{"formula": "Y₃LuCu₄C₄", "sg": "I4̄2m", "xc": "r2SCAN+SOC", "mixing enthalpy with respect to P42/mmc YCuC and P42/mmc LuCuC [meV atom⁻¹]": 1.426}